At the ωB97X-D3(BJ) level, the bimolecular gas-phase exchange SiH2I2 + AlH3 → SiH3I + AlH2I shows a Si-I distance (reacting bond in the first reactant) of 2.41 Å, a Si-I Mayer bond order (reacting bond in the first reactant) of 1.18, a Hirshfeld charge on the Si in the first reactant of 0.24 e, a Al-H distance (reacting bond in the second reactant) of 1.59 Å, a Al-H Mayer bond order (reacting bond in the second reactant) of 0.95 and a Hirshfeld charge on the Al in the second reactant of 0.49 e.

According to r2SCAN + harmonic transition-state theory, a regular O atom near the interface of amorphous HfO2 on amorphous In2O3 (5.4 Å into the amorphous HfO2 from interface 1, total charge +1, reaction: O-H → H on another O, sought towards the channel's middle) (remark: one path at one site in one model; only H's modes are counted; no tunnelling; not checked against measurements) has a kinetic isotope effect on the forward rate, hydrogen over deuterium (at 125 °C) of 4.0, a kinetic isotope effect on the forward rate, hydrogen over deuterium (at 400 °C) of 2.5, a kinetic isotope effect on the reverse rate, hydrogen over deuterium (at 125 °C) of 3.8 and a kinetic isotope effect on the reverse rate, hydrogen over deuterium (at 400 °C) of 2.4.

According to r2SCAN with HSE06 band edges, Ag on the Ga site in rhombohedral ZnInGaO4 (No. 160) (remark: less sure for a partly filled d or f shell; the host's gap may be too narrow) has a transition level above valence band (0/-1) of 2.00 eV and a transition level below conduction band (0/-1) of 1.03 eV.

According to optB88-vdW//rev-vdW-DF2, PO on the (111) surface of iridium (remark: the same calculation in rev-vdW-DF2 missed its lab check) has a formation energy (against H2O(g), PH3(g) and H2(g)) of -2.18 eV.